{"formula": "MnAlF₅", "sg": "Immm, orthorhombic", "xc": "r2SCAN+U", "magnetic moment per atom [μB/atom]": 0.00}
{"formula": "Sr₂ScPd₃As₄", "sg": "P4̄m2, tetragonal", "xc": "r2SCAN", "N_4d(EF) of Sr in states/(eV·Sr atom)": 0.16, "N_3d(EF) of Sc in states/(eV·Sc atom)": 0.52, "N_4d(EF) of Pd in states/(eV·Pd atom)": 0.38, "N_4s(EF) of As in states/(eV·As atom)": 0.033, "N_4p(EF) of As in states/(eV·As atom)": 0.38}
{"formula": "Fe₄NiPt₃", "sg": "C2/m, monoclinic", "xc": "r2SCAN", "DOS(EF) (with SOC) [per eV per atom]": 0.54, "cohesive energy with SOC [eV/atom]": 5.08}
{"formula": "PdPtSbO₆", "sg": "C2/c, monoclinic", "xc": "HSE06", "calculated band gap Eg [eV]": 1.19}
{"formula": "BaSrMn₂O₅", "sg": "P4/mmm, tetragonal", "xc": "r2SCAN+U", "number of 5p electrons per barium atom in filled states": 5.9, "occupied Ba 5p band centre relative to the VBM [eV]": -10.57, "number of 3d electrons per manganese atom in filled states": 5.0, "occupied Mn 3d band centre relative to the VBM [eV]": -3.36, "number of 2p electrons per oxygen atom in filled states": 5.2, "occupied O 2p band centre relative to the VBM [eV]": -2.35}
{"formula": "TiCoRhGe", "sg": "F4̄3m, cubic", "xc": "r2SCAN", "number of 3d electrons per titanium atom in filled states": 2.9, "occupied Ti 3d band centre relative to EF [eV]": -2.86, "number of 3d electrons per cobalt atom in filled states": 7.8, "occupied Co 3d band centre relative to EF [eV]": -2.71, "number of 4d electrons per rhodium atom in filled states": 8.3, "occupied Rh 4d band centre relative to EF [eV]": -3.76}
{"formula": "Rb₂NpO₂Cl₄", "sg": "C2/m, monoclinic", "xc": "r2SCAN+U", "VBM offset between the two spin channels [eV]": 0.00, "energy of the other spin channel's band edge above the conduction band minimum [eV]": 0.55}
{"formula": "Ce5PrN6", "sg": "C2/m", "xc": "r2SCAN", "total magnetic moment without the Pr 4f contribution [μB per formula unit]": 3.24, "magnetization excluding the Pr 4f moments [T]": 0.19, "spin polarization P at EF (%, excl. Pr-4f moments)": 69}
{"formula": "Ce₆Mg₂₃Ge", "sg": "Fm3̄m, cubic", "xc": "r2SCAN", "number of 4p electrons per germanium atom in filled states": 3.0, "occupied Ge 4p band centre relative to EF [eV]": -1.52}
{"formula": "YGeS", "sg": "P4/nmm, tetragonal", "xc": "r2SCAN", "number of 4d electrons per yttrium atom in filled states": 1.9, "number of 4s electrons per germanium atom in filled states": 1.4, "occupied Ge 4s band centre relative to EF [eV]": -8.05, "number of 4p electrons per germanium atom in filled states": 2.7, "number of 3p electrons per sulfur atom in filled states": 4.7, "occupied S 3p band centre relative to EF [eV]": -3.37}
{"formula": "Ba₆Mg₇H₂₆", "sg": "Immm, orthorhombic", "xc": "r2SCAN", "r²SCAN energy gap without spin-orbit interaction [eV]": 3.55}
{"formula": "AgAu₃InGa", "sg": "P2₁/m, monoclinic", "xc": "r2SCAN", "N_4d(EF) of Ag in states/(eV·Ag atom)": 0.040, "N_5d(EF) of Au in states/(eV·Au atom)": 0.079, "N_5s(EF) of In in states/(eV·In atom)": 0.13, "N_5p(EF) of In in states/(eV·In atom)": 0.32, "N_4s(EF) of Ga in states/(eV·Ga atom)": 0.12, "N_4p(EF) of Ga in states/(eV·Ga atom)": 0.29}
{"formula": "Mg3IrPd2", "sg": "Cmmm", "xc": "r2SCAN", "ratio of absorption cross-section to particle volume for a small sphere suspended in water at wavelengths of 400 to 700 nm [μm²/μm³]": 21, "ratio of absorption cross-section to particle volume for a small sphere suspended in water at wavelengths of 700 to 1350 nm [μm²/μm³]": 5.0}
{"formula": "Ba₂Au₃Sn₄Sb", "sg": "P4̄m2, tetragonal", "xc": "r2SCAN", "shear modulus G [GPa]": 20.0, "Young's modulus of elasticity [GPa]": 53.8, "negative ratio of transverse to axial strain": 0.35, "ρ [g/cm3]": 8.76, "incompressibility K [GPa]": 58.3, "universal elastic anisotropy (AU)": 0.24}
{"formula": "NaZn13-type LaCu₁₃", "xc": "r2SCAN", "shear modulus G [GPa]": 42.1, "Young's modulus of elasticity [GPa]": 114, "negative ratio of transverse to axial strain": 0.35, "ρ [g/cm3]": 8.48, "incompressibility K [GPa]": 131, "universal elastic anisotropy (AU)": 0.05}
{"formula": "Cs2PtH6", "sg": "Fm-3m", "xc": "r2SCAN", "Pt–H nearest-neighbor distance [Å]": 1.64, "Cs–H nearest-neighbor distance [Å]": 3.23}
{"formula": "LaMgPdCu", "sg": "R3m, rhombohedral", "xc": "r2SCAN", "lanthanum electric field gradient (Vzz) [×10²¹ V/m²]": -5.96, "ηQ(La)": 0.00, "unsigned quadrupole coupling constant (QCC) of La [MHz]": 29.7, "position of the highest-frequency peak in the lanthanum NQR spectrum [MHz]": 6.36, "magnesium electric field gradient (Vzz) [×10²¹ V/m²]": 2.71, "ηQ(Mg)": 0.00}
{"formula": "Ac4SiS3", "sg": "I4/mmm", "xc": "r2SCAN+rVV10", "average net Bader charge per Ac atom [e]": 1.73, "average net Bader charge per Si atom [e]": -2.11, "average net Bader charge per S atom [e]": -1.60}
{"formula": "RbLi₂Cd₂F₇", "sg": "I4/mmm, tetragonal", "xc": "r2SCAN", "r²SCAN energy gap without spin-orbit interaction [eV]": 4.15}
{"formula": "C11H9F2NO2", "sg": "P-1", "xc": "r2SCAN+rVV10", "H–N nearest-neighbor distance [Å]": 1.02, "C–H nearest-neighbor distance [Å]": 1.08, "C–O nearest-neighbor distance [Å]": 1.22, "C–N nearest-neighbor distance [Å]": 1.36, "C–F nearest-neighbor distance [Å]": 1.37, "C–C nearest-neighbor distance [Å]": 1.38}
{"formula": "CuCoV₂O₇", "sg": "P1, triclinic", "xc": "r2SCAN+U", "elastic stiffness C45 [GPa]": 3.6, "elastic stiffness C46 [GPa]": 9.5, "elastic stiffness C56 [GPa]": -4.3}
{"formula": "NaAgC₂", "sg": "P4/mmm, tetragonal", "xc": "r2SCAN", "number of 4d electrons per silver atom in filled states": 9.7, "occupied Ag 4d band centre relative to the VBM [eV]": -3.42, "number of 2p electrons per carbon atom in filled states": 3.3, "occupied C 2p band centre relative to the VBM [eV]": -3.01}
{"formula": "YNi4ZnAl2", "sg": "R-3m", "xc": "r2SCAN", "ratio of absorption cross-section to particle volume for a small sphere suspended in water at wavelengths of 400 to 700 nm [μm²/μm³]": 26, "ratio of absorption cross-section to particle volume for a small sphere suspended in water at wavelengths of 700 to 1350 nm [μm²/μm³]": 4.4}
{"formula": "MgTi₂O₄", "sg": "P1, triclinic", "xc": "r2SCAN+U", "number of 3d electrons per titanium atom in filled states": 2.2, "occupied Ti 3d band centre relative to the VBM [eV]": -3.51, "number of 2p electrons per oxygen atom in filled states": 5.1, "occupied O 2p band centre relative to the VBM [eV]": -5.10}